Computed values

DFT-PBEsol predicts that Pt3TeSe3S2 [R3] has a ΔE_mix vs. R3 Pt3Se4S2 and R3 Pt3Te4S2 of 5.194 meV/atom. DFT-PBE gives Pt3Te2Se2S2 [P1] (remark: doubtful: it includes the strain energy of another functional's geometry) a ΔE_mix vs. R3 Pt3Se4S2 and R3 Pt3Te4S2 of 7.266 meV/atom.